Simulation summary

## ordered Mg$_{2}$In$_{2.5}$Ga$_{0.5}$, (001)-oriented film, slab thickness of about 14 Å, indexed in the ordered cell, In atoms nearest the surface replaced with Pb
DFT-LDA results
theoretical band gap: 0.00 eV

## CeTiGe(100) surface (P4/nmm), film 6.0 angstroms in thickness
GGA-PBEsol results
surface energy: 1.60 J/m²

## Fe$_{6}$GaGe (P4/mmm), substitutional silicon impurity at the germanium site (Si$_{Ge}$), 1 in every 4 substituted
r2SCAN meta-GGA results
substitution energy: -0.48 eV

## BaSrTiSe$_{4}$ (P2$_{1}$/m), neutral missing barium atom (v$_{Ba}$), 28-atom supercell, elemental reference states
r2SCAN+D3(BJ)-ATM+SOC results
remark: doubtful: it includes the strain energy of another functional's geometry
formation energy: 7.58 eV

## VPt9Pd2 (P4/mmm), Fe substituting for V, 1 in 4
r2SCAN meta-GGA results
remark: doubtful: the cells may be in different spin or electronic states, so their differences needn't come from the stated change
mean distance from the doped site to its 12 nearest neighbours: 2.741 Å
change in volume per atom: 0.171 %

## ZnIn3AsTe4 (P1), Cd substituting for Zn, 1 in 4
PET-OMAD-S (machine-learned potential) results
substitution energy: 0.09 eV

## RaAs$_{3}$ (C2/m), substitutional potassium impurity at the radium site (K$_{Ra}$), 1 in every 8 substituted
PET-MAD-S 1.6 (machine-learned potential) results
substitution energy: 1.04 eV

## AuPb3 (I-42m), (110) surface, 8.5 Å film
HSE06 hybrid DFT results
remark: doubtful: it includes the strain energy of another functional's geometry
surface energy: 0.44 J/m²

## CaPd$_{4}$Ga$_{2}$Al(10$\bar{1}$0) surface (R$\bar{3}$m), film 5.0 angstroms in thickness
AM05 results
work function: 3.56 eV

## barium hafnium sulfide (Cmmm), substitutional oxygen impurity at the sulfur site (O$_{S}$) (6-fold site), 1 in every 18 substituted
r2SCAN meta-GGA results
lattice constant a: 6.874 Å
lattice constant b: 14.39 Å
lattice constant c: 4.964 Å
mean distance from the doped site to its 2 nearest neighbours: 1.979 Å
change in volume per atom: -2.456 %

## MgSc2N (P63/mmc), (11-20) surface, 6.4 Å film
GGA-PBEsol results
surface energy: 1.41 J/m²

## In$_{2}$MnTeO$_{8}$ (Cmmm), substitutional magnesium impurity at the indium site (Mg$_{In}$), 1 in every 4 substituted
GGA-PBEsol results
net spin moment of the cell: 5 μB
largest spin moment on one atom: 2.318 μB